RPBE on r2SCAN+rVV10 geometries run on shorted FeCAP made of (001)-oriented Pca21 Hf0.5Zr0.5O2 and Mo(110) electrodes, 8 cation planes thick, ordered alloy, bcc Mo strained to fit the film, single domain, polarization counted from cubic fluorite, with Ge in place of all the outermost cations at its top interface (remark: not checked against measurements; an interface reacted; such voltages were far off in lab checks, mostly with the wrong sign) finished: built-in bias from the top-minus-bottom electron barrier difference at zero electric displacement = 0.46 V